compound & space group & case & method & remark & result \\
\hline
MnRhNiPb & F-43m & - & r2SCAN & - & density of states within about 0.2 eV of the Fermi level 0.760 states/eV per atom; mean Fermi velocity 3.939 10⁵ m/s; spin polarisation near the Fermi level -45.71 %; largest spin moment on one atom 4.032 μB \\
orthorhombic Ti-Pd-Pt compound Ti2PdPt & Pmm2 & - & PBE & - & density of states within about 0.2 eV of the Fermi level 1.079 states/eV per atom; mean Fermi velocity 3.168 10⁵ m/s \\
cubic Sr2WReO6 (strontium tungsten rhenium oxide) & Fm-3m & - & PBEsol & - & density of states within about 0.2 eV of the Fermi level 0.310 states/eV per atom \\
hexagonal rhenium diboride & - & - & PBEsol+SOC & - & density of states within about 0.2 eV of the Fermi level 0.219 states/eV per atom \\
orthorhombic Cu-Ag-Al compound CuAgAl & Pmmm & - & r2SCAN & - & density of states within about 0.2 eV of the Fermi level 0.323 states/eV per atom; mean Fermi velocity 9.576 10⁵ m/s \\
CoNiSnSi & P4mm & -1.5% biaxial strain in the (001) plane, other dimensions held & AM05 & doubtful & density of states within about 0.2 eV of the Fermi level 0.534 states/eV per atom \\
tetragonal cobalt disilicide (CoSi2) & I4/mmm & - & PBEsol & - & density of states within about 0.2 eV of the Fermi level 0.353 states/eV per atom; mean Fermi velocity 5.855 10⁵ m/s; energy relative to the fluorite structure 359.2 meV/atom \\
cubic Lu-Ni-Sn compound LuNi4Sn & F-43m & +1.5% (001) biaxial strain, out-of-plane dimension fixed & PBE & - & density of states within about 0.2 eV of the Fermi level 0.921 states/eV per atom; energy relative to the unstrained cell 5.612 meV/atom; mean in-plane stress, positive in tension 4.186 GPa \\